HISS gives vacant O site near the boundary between non-crystalline Al<sub>2</sub>O<sub>3</sub> and non-crystalline SiO<sub>2</sub> (5.4 Å into the amorphous Al2O3 from interface 2, at a site bonded to 2 Al) (remark: one site in one model; a nearby site is lower; a lower state of another sort isn't counted; includes a wider rearrangement of the stack; not converged with the cell's size; a lower structure may be missing; the same calculation in HSE06 missed its lab check) a defect effective U parameter centered on charge state +1 of -1.58 eV.
DD-PBE0 predicts that a-In-Ga-Zn-O (In:Ga:Zn = 2:1:1) containing an O_i defect (at a site where it rests at charge 0 as a peroxide ion, with O bonded to Ga at 2.09 Å, In at 2.29 Å, and O bonded to In at 2.18 Å, In at 2.19 Å) (remark: a learned potential made the glass; not checked against measurements, and a related check on crystals missed; a single hole may be bound too weakly; one site in one model) has an effective correlation energy U of -0.58 eV.
HISS gives an unsaturated bond on a Ga atom bonded to three N atoms, close to the interface of SiO<sub>2</sub> on the polar faces of GaN (0.6 Å into the GaN from interface 1, the Ga face, (0001), of GaN against SiO2) (remark: one site in one model; the same calculation in HSE06 failed its lab check on Si and SiC) a defect effective U parameter centered on charge state 0 of 0.77 eV.
DFT (r2SCAN) predicts that H interstitial near the amorphous HfO<sub>2</sub>/amorphous Al<sub>2</sub>O<sub>3</sub> interface (4.6 Å into the amorphous Al2O3 from interface 2, bonded to 1 O at charge +1, bonded to 2 Al at charge -1) (remark: one site in one model; the same calculation in HSE06 missed its lab check) has a defect effective U parameter centered on charge state 0 of -2.74 eV.
DFT (r2SCAN) gives an interstitial O<sub>2</sub> molecule in a-InZnO with In:Zn = 2:1 (at a site beside a void where it rests at charge 0 as a triplet O2 molecule, with O bonded to no metal, and O bonded to In at 2.56 Å) (remark: a learned potential made the glass; not checked against measurements, and a related check on crystals missed; one site in one model; in a larger cell the conduction band may take its electrons) an effective correlation energy U of -0.40 eV.
hybrid DFT (HSE06) gives C interstitial near SiO<sub>2</sub> on polar-face 4H-SiC (0.9 Å into the amorphous SiO2 from interface 1, the Si face, (0001), of 4H-SiC against SiO2, bonded to 1 C + 1 O + 1 Si at charge +2, bonded to 1 C + 2 Si at charge -2) (remark: one site in one model; the defect moves or rebonds away from this site; this method missed its lab check) a defect effective U parameter centered on charge state +1 of 0.62 eV, a defect effective U parameter centered on charge state 0 of 0.72 eV and a defect effective U parameter centered on charge state -1 of 0.78 eV.
HISS predicts that a-InGaZnO (In:Ga:Zn = 2:2:1) with one O atom replaced by N (at an O site originally bonded to In at 2.04 Å, In at 2.06 Å, In at 2.07 Å) (remark: a learned potential made the glass; not checked against measurements, and a related check on crystals missed; a single hole may be bound too weakly; one site in one model) has an effective correlation energy U of 0.11 eV.
TASK gives an O vacancy near the interface of amorphous Al<sub>2</sub>O<sub>3</sub> on bixbyite In<sub>2</sub>O<sub>3</sub>(001) (1.9 Å into the amorphous Al2O3 from interface 2, at a site bonded to 3 Al) (remark: one site in one model; a lower structure may be missing; the same calculation in HSE06 missed its lab check) a defect effective U parameter centered on charge state +1 of -1.09 eV.
HISS predicts that the H interstitial near the interfaces of a Hf<sub>0.5</sub>Zr<sub>0.5</sub>O<sub>2</sub>/SiO<sub>2</sub>/Si(001) gate stack (6.5 Å into the Si from interface 1, the upper (001) face of Si against SiO2, bonded to 2 Si at charge +1, bonded to 1 Si at charge -1) (remark: one site in one model; its depth differs with its charge; the same calculation in HSE06 missed its lab check) has a defect effective U parameter centered on charge state 0 of -0.19 eV.
hybrid DFT (HSE06) predicts that a-In-Ga-Zn-O (In:Ga:Zn = 4:2:3) containing an O_i defect (at a site where it rests at charge 0 as a peroxide ion, with O bonded to Ga at 1.89 Å, Zn at 2.09 Å, and O bonded to Ga at 2.05 Å, Zn at 2.25 Å, In at 2.40 Å) (remark: a learned potential made the glass; not checked against measurements, and a related check on crystals missed; a single hole may be bound too weakly; one site in one model) has an effective correlation energy U of -1.50 eV.
hybrid DFT (HSE06) predicts that N on O's site in amorphous In-Zn oxide (In:Zn = 1:1) (at an O site originally bonded to In at 2.10 Å, In at 2.14 Å, In at 2.17 Å, In at 2.18 Å) (remark: a learned potential made the glass; not checked against measurements, and a related check on crystals missed; a single hole may be bound too weakly; one site in one model) has an effective correlation energy U of -0.99 eV.
DD-PBE0 gives an O-O dimer formed by self-trapped holes (peroxide, defect charge +2) in an amorphous oxide with cation ratio In:Ga:Zn = 2:1:3 (on atoms within a few Å of an O site at the top of the valence band, originally bonded to Zn at 1.93 Å, In at 2.04 Å, In at 2.07 Å) (remark: a learned potential made the glass; not checked against measurements, and a related check on crystals missed; a single hole may be bound too weakly; one site in one model) an effective correlation energy U of -0.29 eV.
hybrid DFT (HSE06) gives an O vacancy near the interface of monoclinic HfO<sub>2</sub>(001) on amorphous SiO<sub>2</sub> (0.6 Å into the amorphous SiO2 from interface 2, at a site bonded to 1 Hf + 1 Si) (remark: one site in one model; this method missed its lab check) a defect effective U parameter centered on charge state 0 of 2.18 eV and a defect effective U parameter centered on charge state -1 of 0.53 eV.
hybrid DFT (HSE06) predicts that oxygen interstitial (O_i) in amorphous In-Ga oxide with In:Ga = 1:1 (at a site where it rests at charge 0 as a peroxide ion, with O bonded to Ga at 1.95 Å, and O bonded to Ga at 1.92 Å, Ga at 1.96 Å) (remark: a learned potential made the glass; not checked against measurements, and a related check on crystals missed; a single hole may be bound too weakly; one site in one model) has an effective correlation energy U of -0.19 eV.
HISS predicts that an O vacancy near the interface of amorphous Al2O3 on amorphous InGa3Zn2O8 (2.4 Å into the amorphous InGa3Zn2O8 from interface 1, at a site bonded to 2 Ga + 2 Zn) (remark: one site in one model; includes a wider rearrangement of the stack; not converged with the cell's size; a lower structure may be missing; the same calculation in HSE06 missed its lab check) has a defect effective U parameter centered on charge state +1 of -0.15 eV.
hybrid DFT (HSE06) gives vacant O site near the boundary between non-crystalline SiO<sub>2</sub> and non-crystalline InGaZnO<sub>4</sub> (0.3 Å into the amorphous SiO2 from interface 1, at a site bonded to 1 In + 1 Si + 1 Zn) (remark: one site in one model; a nearby site is lower; a lower state of another sort isn't counted; not converged with the cell's size; this method missed its lab check) a defect effective U parameter centered on charge state +1 of -0.60 eV.
DD-PBE0 gives a-InGaZnO (In:Ga:Zn = 5:1:6) with one O atom replaced by N (at an O site originally bonded to Zn at 2.02 Å, In at 2.14 Å, Zn at 2.24 Å, In at 2.36 Å) (remark: a learned potential made the glass; not checked against measurements, and a related check on crystals missed; a single hole may be bound too weakly; one site in one model) an effective correlation energy U of -0.52 eV.
HSE06 (relaxed in HSE06) predicts that interstitial O in amorphous In-Ga-Zn oxide (In:Ga:Zn = 2:3:1) (at a site where it rests at charge 0 as a peroxide ion, with O bonded to Ga at 2.11 Å, In at 2.20 Å, In at 2.54 Å, and O bonded to Ga at 2.16 Å, In at 2.17 Å, In at 2.48 Å) (remark: a learned potential made the glass; not checked against measurements, and a related check on crystals missed; one site in one model; includes a lasting rearrangement of the glass; a lower form of another sort isn't counted) has an effective correlation energy U of -0.96 eV.
HISS gives V_Si near the SiO<sub>2</sub>/Si(001) interface, model 3 (4.8 Å into the Si from interface 2, at a site bonded to 4 Si) (remark: one site in one model; a nearby site is lower; a lower state of another sort isn't counted; the defect moves or rebonds away from this site; the carrier is trapped on other atoms nearby; not converged with the cell's size; the same calculation in HSE06 missed its lab check) a defect effective U parameter centered on charge state -1 of 0.92 eV.
DD-PBE0 predicts that a single O<sub>2</sub> molecule in an interstitial position in amorphous InGaZnO<sub>4</sub> (at a site beside a void where it rests at charge 0 as a triplet O2 molecule, with O bonded to In at 2.63 Å, and O bonded to no metal) (remark: a learned potential made the glass; not checked against measurements, and a related check on crystals missed; one site in one model) has an effective correlation energy U of -0.28 eV.
DFT (r2SCAN) predicts that O interstitial near the amorphous HfO<sub>2</sub>/amorphous InGaZn<sub>4</sub>O<sub>7</sub> interface (1.2 Å into the amorphous HfO2 from interface 1, bonded to 2 O at charge +2, bonded to 2 Hf + 1 Zn at charge -2) (remark: one site in one model; the defect moves or rebonds away from this site; its depth differs with its charge; the same calculation in HSE06 missed its lab check) has a defect effective U parameter centered on charge state +1 of -0.83 eV.
HISS predicts that interstitial hydrogen near the Si<sub>3</sub>N<sub>4</sub>/Si(001) heterointerface (0.5 Å into the Si from interface 1, bonded to 1 N at charge +1, bonded to 1 Si at charge -1) (remark: one site in one model; the H stays a proton, with its electrons on the stack's own atoms; its depth differs with its charge; the same calculation in HSE06 missed its lab check) has a defect effective U parameter centered on charge state 0 of -0.37 eV.
DFT (r2SCAN) predicts that interstitial O near the interface of amorphous HfO2 on amorphous InGaZnO4 (0.5 Å into the amorphous HfO2 from interface 1, bonded to 1 Hf + 1 O + 1 Zn at charge 0, bonded to 1 Hf + 1 In + 1 Zn at charge -2) (remark: one site in one model; includes a wider rearrangement of the stack; not converged with the cell's size; its depth differs with its charge; the same calculation in HSE06 missed its lab check) has a defect effective U parameter centered on charge state -1 of -0.78 eV.
DFT (r2SCAN) gives interstitial H near the interface of Al2O3 on As-terminated In0.5Ga0.5As(001) (0.3 Å into the amorphous Al2O3 from interface 2, the lower As-terminated (001) face of In0.5Ga0.5As against Al2O3, bonded to 1 O at charge +1, bonded to 2 Al at charge -1) (remark: one site in one model; includes a wider rearrangement of the stack; the H stays a proton, with its electrons on the stack's own atoms; its depth differs with its charge; the same calculation in HSE06 missed its lab check) a defect effective U parameter centered on charge state 0 of -0.59 eV.